* initially bare monoclinic HfO2(-111), after adding 5.3 HF per nm², one impact of a neutral 25 eV Ar atom, incident along the normal, on a line that passes 1.68 Å from H 0.8 Å below the top and 1.51 Å from O 1.7 Å below the top, slab at 0 K, depths below the host's highest atom, negative above it: r2SCAN molecular dynamics (remark: the total energy wasn't well conserved; one trajectory, not a mean) PE gain (t = 1.2 fs) -0.04 eV, PE gain (t = 7.1 fs) -0.06 eV, PE gain (t = 13 fs) 0.11 eV, PE gain (t = 18.9 fs) 1.37 eV, PE gain (t = 26.2 fs) 9.99 eV, PE gain (t = 31.7 fs) 19.44 eV
* clean Si(100)-p(2×2) asymmetric-dimer surface after addition of 13.5 F/nm², one impact of a neutral 35 eV Ar atom, incident along the normal, on a line that passes 0.72 Å from F 1.0 Å above the top and 1.81 Å from Si 0.2 Å below the top, slab at 0 K, depths below the host's highest atom, negative above it: r2SCAN molecular dynamics (remark: one trajectory, not a mean) PE gain (t = 299.3 fs) 18.87 eV, PE gain (t = 466.9 fs) 14.33 eV
* Mo(110) surface with θ_O = 0.5 ML in threefold hollow sites and (2×1) order, recoil ejection of Mo from the surface, kick along the outward normal to the Mo atom, which has 10 Mo-Mo and 2 Mo-O bonds to the surface and lies 1.12 Å below the highest atom, 1.12 nm² cell at 0 K, one trajectory after a recoil of 11.75 eV: r2SCAN molecular dynamics PE gain (t = 10.6 fs) 1.36 eV, PE gain (t = 23.12 fs) 2.62 eV, PE gain (t = 36.78 fs) 4.30 eV, PE gain (t = 49.12 fs) 5.30 eV, PE gain (t = 65.78 fs) 6.01 eV, PE gain (t = 83.78 fs) 7.45 eV
* a-SiO2 bearing 4.1 Si–CH3 groups per nm², one impact of a neutral 15 eV Ar atom, incident along the normal, aimed at a point 0.1 Å from the highest Si atom, on a line that passes 1.28 Å from H 1.7 Å above the top and 1.40 Å from C 0.8 Å above the top, slab at 0 K, depths below the host's highest atom, negative above it: r2SCAN molecular dynamics (remark: the total energy wasn't well conserved; one trajectory, not a mean; a learned potential made the glass) PE gain (t = 46.3 fs) 8.31 eV, PE gain (t = 68.8 fs) 6.87 eV, PE gain (t = 86.8 fs) 5.19 eV, PE gain (t = 104.5 fs) 6.23 eV, PE gain (t = 139 fs) 6.41 eV, PE gain (t = 155.5 fs) 6.88 eV